DFT results

[B3LYP-D4/C-PCM] second transition state for Sc–O bond cleavage by aqueous F⁻ in the Sc₂O₃ cluster model Sc(OH)₂(H₂O)-OSc(OH)₂(H₂O), 3 further explicit waters, etchant at 1 mol/L, a path on which the metal first binds the new group; at this point: Sc-O breaks and H transfer: Sc-O distance (bond to the leaving group) = 2.616 Å, magnitude of the imaginary frequency = 836 cm-1